hydroxylated wurtzite-phase ZnO(10-10) carrying 3.0 terminal and 3.0 bridging OH with 3.0 co-adsorbed H2O per nm², Ta atom (in C8H24N4Ta; bonded to 4 N, and to O of the surface) of the adsorbed product of the step O-H* + Ta(NMe2)5 → O-Ta(NMe2)4* + HNMe2, areal coverage of 0.75 per square nanometer / HSE06 ΔSCF on r²SCAN+rVV10 geometries (remark: not checked against measurements; the product may have lower forms; less sure for a transition metal in a compound) / Ta 4f7/2 CLS relative to Ta with 5 N neighbors in gaseous Ta(N(CH3)2)5: -0.30 eV
clean, distorted cubic TaN(100) surface, surface Ta atom (bonded to 5 N, and to Cl of the adsorbate; 0.5 Å below the adsorbate-free surface's top heavy atom) beside reacted SiH3Cl (split into SiH2 (on N and Ta), H (on Ta) and Cl (on Ta)), areal coverage of 0.65 per square nanometer / PBEsol ΔSCF on r²SCAN+rVV10 geometries (remark: its lab check passed, but had no case like this; the thin slab distorts; the surface is metastable, as it has a lower form; the slab is probably too thin, so it may be 0.4 eV off; other products may be lower) / binding energy offset of the tantalum 4f7/2 photoemission peak from the substrate's own peak: -0.08 eV
bare TiN(100), Ta atom (in C12H29N3Ta; bonded to 3 N, and to N of the surface) of the adsorbed product of the step Ta(NtBu)(NEt2)3 → Ta(NtBu)(NEt2)2* + NEt2*, coverage 0.86 per nm² / r²SCAN ΔSCF on r²SCAN+rVV10 geometries (remark: not checked against measurements; the product may have lower forms; less sure for a transition metal in a compound) / core-level Ta 4f7/2 binding-energy shift (relative to Ta bonded to 4 N in gaseous Ta(NtBu)(NEt2)3, after adding the adsorbate-free surface's work function): -2.08 eV / initial-state part of the Ta 4f7/2 shift (relative to Ta bonded to 4 N in gaseous Ta(NtBu)(NEt2)3, after adding the adsorbate-free surface's work function): 0.56 eV / final-state (screening) part of the Ta 4f7/2 shift (relative to Ta bonded to 4 N in gaseous Ta(NtBu)(NEt2)3, after adding the adsorbate-free surface's work function): -2.64 eV
amorphous Al2O3 with 7.2 OH groups/nm², Ta atom (in C16H41N4Ta; bonded to 4 N, and to O of the surface) of reacted Ta(NtBu)(NEt2)3 (turned into C16H41N4Ta (with H2 from the slab, on O)), areal coverage of 0.45 per square nanometer / r²SCAN ΔSCF on r²SCAN+rVV10 geometries (remark: not checked against measurements; one small patch, and a learned potential made the glass; the surface is metastable, as it has a lower form; other products may be lower; less sure for a transition metal in a compound) / core-level Ta 4f7/2 binding-energy shift (relative to Ta bonded to 4 N in gaseous Ta(NtBu)(NEt2)3): 0.76 eV / initial-state part of the Ta 4f7/2 shift (relative to Ta bonded to 4 N in gaseous Ta(NtBu)(NEt2)3): 1.30 eV / final-state (screening) part of the Ta 4f7/2 shift (relative to Ta bonded to 4 N in gaseous Ta(NtBu)(NEt2)3): -0.54 eV
bare (0001) β-Si3N4, Ta atom (in C10H29N5Ta; bonded to 5 N, and to N of the surface) of reacted Ta(NMe2)5 (split into C8H23N4Ta (on N and Si), H (on N) and C2H6N (on Si)), areal coverage of 0.67 per square nanometer / HSE06 ΔSCF on r²SCAN+rVV10 geometries (remark: not checked against measurements; the surface is metastable, as it has a lower form; other products may be lower; less sure for a transition metal in a compound) / Ta 4f7/2 CLS relative to Ta with 5 N neighbors in gaseous Ta(N(CH3)2)5: 2.05 eV